Computed values

With r2SCAN, we obtain for ScMnB4 in P6/mmm, hexagonal a m(Sc) of -0.10 Bohr magnetons and a m(Mn) of 2.77 Bohr magnetons.